Computed values

Formula	Case	Method	Remark	log10 of the uptake rate ratio of Cu(111) to HfO2 at 150 °C	log10 of the uptake rate ratio of Cu(111) to HfO2 at 250 °C
clean Cu(111) compared with amorphous HfO2 with an OH density of 6.7 nm⁻²	initial uptake of (cyclopentadienyl)tris(dimethylamido)hafnium after the inhibitor (dimethylamino)trimethylsilane (100 Pa; a full layer wherever it stays), at 10 Pa precursor	transition-state theory on rev-vdW-DF2//r2SCAN+rVV10 (no better than guessing on published processes)	this method missed its lab check on sticking probabilities; first steps on ideal surfaces, not a film's selectivity; one patch of a glass that a learned potential made; this approach missed its lab check on selectivity; uptake on Cu(111) may be too high; uptake on HfO2 is rough	27.0	22.7